crystal & space group & system & observed & theory & remark & result \\
\hline
Al$_{4}$TiGeO$_{10}$ & Amm2, #38 & - & - & TASK & - & calculated maximum gap around the Fermi energy 4.004 eV; calculated HOMO-LUMO energy gap ΔE$_{HL}$ 4.004 eV \\
BaCuSi$_{2}$P$_{3}$ & P2$_{1}$/m, #11 & point defect Pb$_{\mathrm{Si}}$, 1-in-8 replacement & - & B3LYP & - & calculated maximum gap around the Fermi energy 1.615 eV; calculated HOMO-LUMO energy gap ΔE$_{HL}$ 1.615 eV \\
hafnium sulfide HfS$_{3}$ & P2$_{1}$/m, #11 & point defect Zn$_{\mathrm{Hf}}$, 1-in-12 replacement & undoped HfS3 (ZrSe3 type, P21/m): optical gap 2.8 eV (optical absorption) & optB88-vdW & - & calculated maximum gap around the Fermi energy 0.696 eV; calculated HOMO-LUMO energy gap ΔE$_{HL}$ 0.142 eV \\
barium scandium copper telluride BaScCuTe$_{3}$ & Cmcm, #63 & - & - & WC & - & calculated maximum gap around the Fermi energy 0.247 eV; calculated HOMO-LUMO energy gap ΔE$_{HL}$ 0.247 eV \\
Hf2ZrTiSe8 & P1 & - & - & r2SCAN+D3(BJ) & - & calculated maximum gap around the Fermi energy 0.298 eV; calculated HOMO-LUMO energy gap ΔE$_{HL}$ 0.298 eV \\
lanthanum bismuth oxide LaBiO$_{4}$ & P2$_{1}$/c, #14 & - & - & r2SCANh & doubtful & calculated maximum gap around the Fermi energy 2.188 eV \\
indium aluminum nitride In$_{2}$Al$_{3}$N$_{5}$ & R3m, #160 & - & - & PBEsol+SOC & - & calculated maximum gap around the Fermi energy 0.941 eV; calculated HOMO-LUMO energy gap ΔE$_{HL}$ 0.941 eV \\
wurtzite-stannite MgCu$_{2}$SiSe$_{4}$ & - & point defect W$_{\mathrm{Si}}$, 1-in-4 replacement & - & r2SCAN & - & calculated maximum gap around the Fermi energy 0.923 eV; calculated HOMO-LUMO energy gap ΔE$_{HL}$ 0.923 eV \\